First-principles data

## a-InGaZnO4 (low density, 4.75 g/cc), In atom (neighbours O at 2.08, 2.09, 2.11 and 2.12 Å; H at 2.00 Å; nearest metal Zn at 3.13 Å; 2.0 Å from the defect) at an O vacancy holding two H (charge +1; as two H on metals; the missing O was bonded to 2 In and 1 Ga; nearest metals Ga at 1.7 Å, In at 2.0 Å, In at 2.4 Å, Ga at 3.3 Å and Zn at 3.9 Å)
HSE06 on r2SCAN geometries results
remark: a learned potential made the glass; the structure isn't a minimum in HSE06; this form is never the stable one in HSE06
integrated s spin density within the atom's PAW sphere: -0.002 electrons
on-site p spin magnetisation within the PAW radius: -0.002 electrons
d-orbital spin population in the atom's PAW sphere: 0.001 electrons

## amorphous ternary oxide containing indium and zinc in a mole ratio of 1 to 1, O atom (neighbours Zn at 1.99 Å (which has 3 O), In at 2.08 Å (5 O), In at 2.11 Å (5 O), Zn at 2.42 Å (4 O); 2.39 Å from the defect) at an O vacancy (charge 0; the missing O was bonded to 1 In and 3 Zn; nearest metals Zn at 1.5 Å, Zn at 1.7 Å, Zn at 1.7 Å, Zn at 2.7 Å and In at 3.0 Å)
r2SCAN with a full core hole results
remark: such values missed their lab check; a learned potential made the glass; it may ionize in a larger cell; includes a lasting rearrangement of the glass
change in oxygen K-edge X-ray absorption onset energy from that of the same atom without the defect: -0.65 eV
O K-edge NEXAFS centroid shift referenced to the same atom without the defect: -0.26 eV

## amorphous SiO2 with 4.1 OH per nm², carrying the product of O-H* + Mo(PhEt)2 → O-Mo(PhEt)(PhEt·H)*, reaction Mo(PhEt)(PhEt·H)* + H2 → Mo(PhEt·H)(H2)* + PhEt (with the co-reactant's H-H bond parted), 1.45 nm² cell, gas at 10 Pa
transition-state theory on r2SCAN+rVV10 results
remark: not checked against measurements; a lower path may exist; one patch of a glass that a learned potential made; the precursor's own reaction is doubtful; the slab has a lower form; with estimated vibrations
log10 of the frequency factor for reaction of the adsorbed molecule in s⁻¹ at 250 °C: 11.3
log10 of the first-order rate constant for reaction of the adsorbed species, in s⁻¹, at 250 °C: 0.5

## single Rh adatom at a B-type step on Rh(111) with 50% Mg in the edge row, at every other site
DFT-PBEsol results
remark: the same calculation in r2SCAN+rVV10 missed its lab check on metal adatoms; the added element's arrangement is assumed; one such structure, met by chance
adsorption energy relative to the gas-phase atom after incorporation into or restructuring of the surface: -6.570 eV

## gaseous BMe2(NHtBu), name: (tert-butylamino)dimethylborane
ωB97X-D3(BJ) results
zero-point energy correction: 5.955 eV

## gas-phase dissociative electron attachment e⁻ + ZnH(hmds) → ZnH⁻ + hmds, hmds: bis(trimethylsilyl)amido
ωB97M-V//ωB97X-D3(BJ) results
remark: not checked against measurements
thermochemical threshold Eth(0 K): 3.21 eV

## gas-phase dissociative electron attachment e⁻ + Hf(vinyl)Cl3 → Hf(vinyl)Cl2 + Cl⁻
B2GP-PLYP-D3(BJ)//ωB97X-D3(BJ) results
remark: not checked against measurements
thermochemical threshold Eth(0 K): 1.80 eV

## tetragonal (P42/nmc) HfO2 with In on 6.25% of the cation sites and compensating vacancies on 1.56% of the O sites, clamped to the polar phase's (001) plane at -2% biaxial strain, in its own lowest orientation, one quasi-random Hf30In2O63 cell
DFT (LDA) results
remark: the same calculation in r2SCAN+rVV10 missed its lab check; the tetragonal cell is distorted, and is tetragonal only on average
mean static dielectric constant at fixed strain: 26.6
ε⊥ at constant strain (4-fold axis in-plane): 30.3
smallest principal component of the clamped static dielectric tensor: 20.7
intermediate principal clamped static permittivity ε^S: 28.8
highest principal component of the static clamped-strain permittivity: 30.3

## gas-phase dissociation HfCl4(PMe3)⁻ → HfCl3(PMe3) + Cl⁻
ωB97M-V//ωB97X-D3(BJ) results
remark: not checked against measurements
ΔE_diss(0 K): 2.38 eV

## a shorted capacitor of polar (Pca21) HfO2 (111) between Ru(0001) electrodes, 6 cation planes thick, hcp Ru strained to fit the film, abrupt single-domain model, polarization counted from cubic fluorite, planes counted from the interface that the polarization points away from
r2SCAN+rVV10 results
remark: not checked against measurements
mean Bader charge per cation in cation plane 1: 2.57 e
mean Bader charge per cation in cation plane 2: 2.66 e
mean Bader charge per cation in cation plane 3: 2.66 e
mean Bader charge per cation in cation plane 4: 2.66 e
mean Bader charge per cation in cation plane 5: 2.66 e
mean Bader charge per cation in cation plane 6: 2.51 e

## reaction SiHClI(g) + e⁻ → SiClI⁺(g) + H(g) + 2e⁻
PBE0-D3(BJ)//ωB97X-D3(BJ) results
remark: not checked against measurements
thermochemical threshold Eth(0 K): 11.07 eV

## GeCl4 on clean Co(0001), coverage 1.19 per nm², reacted: split into Ge (on Co) and 4 × Cl (on Co), 4 Ge-Cl bonds opened
r2SCAN+rVV10 results
shortest bond length between an Ge atom of the adsorbate and an Co atom of the surface: 2.30 Å
shortest bond length between an Cl atom of the adsorbate and an Co atom of the surface: 2.30 Å